{"compound": "tetragonal LiMn2AsTe", "space_group": "P4/nmm", "method": "r2SCAN+rVV10", "density [g/cm³]": 4.79, "energy above competing phases [meV/atom]": 28, "cohesive energy [eV/atom]": 3.46}
{"compound": "LiCrPO4", "space_group": "P21/m", "method": "r2SCAN+U+rVV10", "density [g/cm³]": 3.54, "energy above competing phases [meV/atom]": 48}
{"compound": "VPSe3", "space_group": "P312", "method": "r2SCAN+rVV10", "density [g/cm³]": 4.97, "energy above competing phases [meV/atom]": 68, "cohesive energy [eV/atom]": 3.85}
{"compound": "triclinic NaH2SO4(HSO4)", "space_group": "P1", "method": "r2SCAN+rVV10", "density [g/cm³]": 2.21, "energy above competing phases [meV/atom]": 21, "cohesive energy [eV/atom]": 4.08}
{"compound": "orthorhombic Cs2CaMgBi2", "space_group": "Pccm", "method": "r2SCAN+rVV10", "density [g/cm³]": 5.06, "energy above competing phases [meV/atom]": 6, "cohesive energy [eV/atom]": 2.56}
{"compound": "tetragonal BaZnSi", "space_group": "I41md", "method": "r²SCAN", "density [g/cm³]": 4.81, "cohesive energy [eV/atom]": 3.10, "states at Fermi level [per eV per atom]": 0.126}
{"compound": "TbNi2Si2", "space_group": "I4/mmm", "method": "GGA-PBE", "density [g/cm³]": 7.30, "states at Fermi level [per eV per atom]": 0.64}
{"compound": "ZrIr", "space_group": "Cmcm", "system": "no spin", "method": "r²SCAN", "density [g/cm³]": 12.93, "cohesive energy [eV/atom]": 7.35, "states at Fermi level [per eV per atom]": 0.64}